{"compound": "GaAs (gallium arsenide)", "space_group": "F-43m", "system": "ordered Ge-for-Ga substitution (1 per 8 Ga sites), cell formula Ga7GeAs8, SG F-43m, charge 0, shear plane (111), shear direction [11-2], other σij = 0", "method": "r2SCAN", "relative change in shear-plane spacing at 21% shear strain [%]": 0.6, "relative change in shear-plane spacing at 24.5% shear strain [%]": 0.4, "relative change in shear-plane spacing at 28% shear strain [%]": 0.2, "relative change in shear-plane spacing at 31.5% shear strain [%]": -0.2, "relative change in shear-plane spacing at 35% shear strain [%]": -0.5, "relative change in shear-plane spacing at 38.5% shear strain [%]": -0.9}